Calculated properties

[rev-vdW-DF2] reaction CH* → C* + H* on Ni-terminated δ-Ni2Si(100) (axes b < a < c) precovered with 13.4 Si per nm², supercell area of 1.05 nm² (remark: not checked against measurements; the surface itself rearranges): surface reaction energy ΔE, each adsorbate in its own cell = 0.53 eV